DFT results

* Sc-Ir-In compound Sc5IrIn4 (No. 123), (110) slab, 8.9 Å thick: GGA-PBEsol average nearest-neighbor distance 2.950 angstrom, separation of the film's two opposite outermost atomic planes 6.972 angstrom, minimum atomic pair distance r_min 2.583 angstrom
* RhTeCl (C2/m), sheet, 1 layer: r2SCAN+D3(BJ) average nearest-neighbor distance 2.525 angstrom, out-of-plane distance between the outermost atoms 2.762 angstrom, a-axis lattice constant 3.655 angstrom, unit-cell edge length b 6.598 angstrom